Computed values

FeSi-type CoSi by r2SCAN meta-GGA → enthalpy of formation -0.5 eV/atom [measured: formation enthalpy -100 kJ/mol (298 K)]
hafnium zirconium selenide (HfZr2Se6) [P-3m1] by r2SCAN meta-GGA → enthalpy of formation -1.6 eV/atom
In2O(PO4) [P-1] by r2SCAN meta-GGA → enthalpy of formation -2.1 eV/atom
silver tin fluoride (AgSnF6) [P-1] by r2SCAN meta-GGA → enthalpy of formation -2.2 eV/atom
norrishite (KLiMn2O12Si4) by r2SCAN+U → enthalpy of formation -2.8 eV/atom
silver cadmium tin telluride (Ag2CdSnTe4) [I-4] by r2SCAN+rVV10 → enthalpy of formation -0.2 eV/atom
MgNi4O8 [R-3m] by r2SCANh → enthalpy of formation -1.3 eV/atom
GeHgTe [Pnma] by r2SCAN+rVV10 → enthalpy of formation 0.0 eV/atom